{"formula": "trigonal Na2LiCoH6 (11-20)", "sg": "P-3m1, No. 164", "case": "thickness t = 5.0 Å", "xc": "HISS", "ionisation energy [eV]": 6.28}
{"formula": "AuAg8", "case": "(110)-oriented slab, ~12 Å thick ({100} of the parent cubic lattice), outermost Ag replaced by Cd", "xc": "r²SCAN", "DOS within ~0.2 eV of EF [states/eV per atom]": 0.290}
{"formula": "trigonal BaIrPdO6 (11-20)", "sg": "P312, No. 149", "case": "thickness t = 7.8 Å", "xc": "GGA-PBEsol", "γ_surf [J/m²]": 1.00}
{"formula": "monoclinic HfZrS2Se2", "sg": "P2/m, No. 10", "case": "Bi at the Se position (next to 3 Zr), sublattice concentration 1/8", "xc": "SevenNet-l3i5 (machine-learned potential)", "remark": "doubtful: it includes the strain energy of another functional's geometry", "substitution energy [eV]": 2.54}